Computed values

[r²SCAN] Zn₃Al in P4/mmm: nearest neighbours (Zn–Zn) = 2.73 Å, nearest neighbours (Al–Al) = 2.76 Å
[r²SCAN] VNi₂P₃ in Pmc2₁: states at the Fermi level = 0.44 per eV per atom